First-principles data

According to r²SCAN+rVV10, ZrCl4 on clean In0.5Ga0.5As(110) (associative (non-dissociative) adsorption at 0.69 nm⁻²) (remark: the alloy is an ordered stand-in) has a shortest interfacial Cl-In bond, adsorbate Cl to substrate In of 2.82 Å, a shortest interfacial Zr-As bond, adsorbate Zr to substrate As of 2.70 Å, a shortest interfacial Cl-Ga bond, adsorbate Cl to substrate Ga of 2.49 Å and a largest Zr-Cl bond length change upon adsorption of 0.204 Å. At the optB86b-vdW on r²SCAN geometries level, Al migration by the vacancy mechanism in HfN (Fm-3m) (on N's site, paired with a vacancy of N, rich limits set by the pure elements or spontaneous vacancies, ignoring other compounds) (remark: the same calculation in r2SCAN missed its lab check; diffusion in real samples may be far faster) shows a Q with thermal equilibrium vacancies (Hf-rich limit) of 2.52 eV and a Q with thermal equilibrium vacancies (N-rich limit) of 4.18 eV. At the r2SCAN level, a Zn atom (bonded to 4 O; 3.26 Å from the defect) at interstitial H (charge -1; as a hydroxyl; nearest metals Zn at 2.4 Å, In at 2.7 Å, In at 2.8 Å, Ga at 2.9 Å and In at 3.1 Å) in amorphous indium gallium zinc oxide with an atomic ratio of In:Ga:Zn = 2:2:1 (remark: such values missed their lab check; a learned potential made the glass; metals trap two of the electrons, and in HSE06 such forms are almost never as stable as charge +1; the sign means little, as η is near 1) shows a C_Q(⁶⁷Zn) of 15.8 MHz and an EFG tensor asymmetry of 0.95. At the B2GP-PLYP-D3(BJ)//ωB97X-D3(BJ) level, gaseous HfCp2H⁻ (triplet, anion of: bis(cyclopentadienyl)hydridohafnium) (remark: a ground state's spin is unsure; more diffuse functions might bind the anion more) shows a ΔE(triplet → singlet) excluding zero-point energy of -0.05 eV.